Compound & Symmetry & System & Functional & Result & experiment \\
\hline
Li1 P1 Sr1 & P6$_3$/mmc & - & r²SCAN+rVV10 & change of the mean refractive index with pressure 3.66 10⁻³ per GPa; largest stress-optic coefficient 7.81 per TPa; largest acousto-optic figure of merit for longitudinal sound 2.23 10⁻¹⁵ s³/kg; largest Brillouin figure n⁷p²/ρv 142 10⁻⁹ m² s/kg & - \\
Y2GeB2 & Cmmm & - & DFT-r2SCAN & volume 16.9 Å³/atom & - \\
RuGaSb & F-43m & - & DFT-PBEsol & density 8.56 g/cm³; states at Fermi level 0.86 per eV per atom & - \\
Bi1 Li1 S2 & R$\bar{3}$m & temperature: 300, bands: hse06, carriers: holes, doping: 19 & AMSET without the carriers' screening of phonons (r²SCAN's bands fitted to HSE06's, with spin-orbit coupling) & mobility of holes at 300 K by AMSET 16 cm²/(V s); mobility of holes at 300 K by AMSET along the second-best axis 9 cm²/(V s); share of polar phonons in the pure crystal's scattering of holes at 300 K 95 %; rate at which polar phonons scatter holes in the pure crystal at 300 K 115.9 per ps; mobility with 10¹⁹ holes per cm³ at 300 K by AMSET 14 cm²/(V s); conductivity with 10¹⁹ holes per cm³ at 300 K by AMSET 23 S/cm & - \\
dhcp FeH & P6$_3$/mmc & double counting: fixed, kelvin: 600 & PBEsol+DMFT at 600 K with a fixed double counting & magnetic ions' share of the states at the poorer edge of the gap by DMFT, taken as 0 if there is no gap or a wide band sets it 0.0 % & - \\
I2 Pb1 & P6$_3$/mmc & - & DFT-HSE06 & calculated band gap 2.62 eV & I2 Pb1 (hexagonal, P-3m1): band gap 2.57 eV \\
Na2AuBi & Cmcm & - & DFT-r2SCAN & calculated least direct gap 0.58 eV & - \\
As4 Si2 Th1 & Cccm & - & DFT-r2SCAN & energy of formation -0.52 eV/atom & - \\
Hg3PClF5 & Cm & - & r²SCAN+rVV10, from the optical spectrum & plasma energy of the free electrons 4.22 eV & - \\
Bi2 Cl3 La1 O3 & P2$_1$/m & - & r²SCAN+D4 & energy of formation -2.18 eV/atom & - \\
CoPdP & P4/nmm & - & DFT-PBEsol & rise of the phonon-limited resistivity with temperature at 300 K 0.37 % per K & - \\
Cl1 H1 Y1 & R$\bar{3}$m & - & r²SCAN+rVV10 & volume 18.4 Å³/atom & - \\